gas-phase dissociative electron attachment e⁻ + SiH3(CH2SiMe3) → SiH3 + CH2SiMe3⁻; ωB97M-V//ωB97X-D3(BJ) (remark: not checked against measurements); thermochemical threshold energy at 0 K 2.94 eV
gas-phase dissociative electron attachment e⁻ + InMe(OH)2 → InMe(OH) + OH⁻; B2GP-PLYP-D3(BJ)//ωB97X-D3(BJ) (remark: not checked against measurements); thermochemical threshold energy at 0 K 1.97 eV